First-principles data

r²SCAN run on Ga5P2As2Sb (I-4m2) finished: conduction-band effective mass = 0.08 mₑ
r2SCAN+D3(BJ)-ATM run on Pd7Al (Fm-3m) finished: calculated band gap = 0.00 eV
GGA-PBEsol run on ordered Si0.5Sn0.5 (Pmna) (remark: without LO-TO splitting) finished: highest Γ-point phonon frequency = 459 cm-1
SevenNet-0 (machine-learned potential) run on Zr2CdC (P6_3/mmc) finished: lowest optical phonon frequency at Γ (imaginary shown as negative) = 39.63 cm-1
LDA run on NbAu (Cmme) (remark: doubtful: it includes the strain energy of another functional's geometry) finished: E_form = -0.12 eV/atom
GGA-PBEsol run on yttrium dialuminide (P6/mmm) (remark: without LO-TO splitting) finished: highest Γ-point phonon frequency = 366 cm-1
LDA run on Cs4TlI4Cl (I4), -1.6% uniaxial strain along [100] finished: ΔE vs. the undeformed cell = 0.739 meV/atom, uniaxial tensile stress (negative in compression) = -0.308 GPa
r²SCAN run on CaZn2Al2 (P4/nmm) (remark: doubtful) finished: electronic density of states near the Fermi level (within about 0.2 eV) = 0.307 states/eV per atom
GGA-PBEsol run on NbWSi (Fmmm) finished: resistivity ρ at 300 K = 41.6 μΩ cm
r2SCAN+D3(BJ) run on InGaSe2I2 (Cm), -0.75% biaxial strain in the (010) plane finished: cell length a = 15.23 Å, lattice constant b = 4.038 Å, c = 7.262 Å, density = 4.989 g/cm3, average nearest-neighbour interatomic distance = 2.542 Å, shortest In–X distance (X in the first shell) = 2.617 Å
GGA-PBEsol run on ordered CaZnS1.25Se0.75 (P3m1) (remark: without LO-TO splitting) finished: highest Γ-point phonon frequency = 367 cm-1
PBEsol+D3 run on NaCaLaBr6 (P3) finished: calculated band gap = 3.15 eV